Computed values

With DFT (LDA), we obtain for a titanium-on-vanadium substitution (Ti$_\text{V}$) in K$_2$MnV$_2$O$_7$ [P-42$_1$m] (1 in 4) (remark: doubtful: it includes the strain energy of another functional's geometry) a ΔE$_{sub}$ of -0.89 eV.
With DFT (PBEsol), we obtain for the neutral oxygen vacancy (VO) (4-fold site) in HfZrNb$_2$O$_8$ [I-42m] (24-atom cell) a near-Fermi-level density of states (DOS, window half-width ≈ 0.4 eV) of 0.335 states/eV per atom.
Calculations on HgZnS$_2$ [P3m1] with DFT (PBEsol) yield a lattice parameter a of 3.948 Å, a c-axis length of 6.579 Å, a density of 6.172 g/cm³, an average distance from each atom to its closest neighbor of 2.378 Å and a shortest interatomic distance of 2.311 Å.
Calculations on a mercury-on-gallium substitution (HgGa) in a sheet of InGaTe$_2$ (1 in 9) with DFT (PBEsol) yield a lattice parameter a of 4.201 Å, a z$_{max}$ − z$_{min}$ of the atomic positions of 5.283 Å, a ⟨d$_{NN}$⟩ (dopant site, 4-fold coordination) of 2.801 Å and a relative variation of the area per atom of 1.683 %.
With rev-vdW-DF2, we obtain for a freestanding sheet of 3R-niobium disulfide (1 layer) an enthalpy of formation of -1.13 eV/atom.
Calculations on the (0001) facet of hcp silver [P6$_3$/mmc] (12.1 Å film) with DFT (PBE) yield an electron work function of 4.43 eV. In the lab, Ag (Fm-3m) shows a work function of 4.74 eV.
With DFT (PBEsol), we obtain for the (110) facet of rock salt sodium bromide [Fm-3m] (6.3 Å film) an ionisation energy of 5.77 eV.
With PW91, we obtain for the (010) facet of TiPdSi$_2$ [P2$_1$/m] (3.5 Å film) an electron work function of 4.39 eV.